## PdSi in Pnma, 0.2 at% Si above stoichiometry
r2SCAN + transition-state theory with r2SCAN vibrations results
remark: this method missed its lab check on diffusion in compounds; a lower path may exist
Arrhenius activation energy at 300 °C of the net-transport (not tracer) diffusivity of whole formula units (along c): 2.36 eV
log10 of the net-transport (not tracer) diffusivity of whole formula units in cm²/s at 100 °C (along c): -34.0
log10 of the net-transport (not tracer) diffusivity of whole formula units in cm²/s at 300 °C (along c): -22.4
log10 of the net-transport (not tracer) diffusivity of whole formula units in cm²/s at 400 °C (along c): -19.3
prefactor of the net-transport (not tracer) diffusivity of whole formula units (along c): 0.02 cm²/s
activation volume of the net-transport (not tracer) diffusivity of whole formula units (along c): 0.84 atomic volumes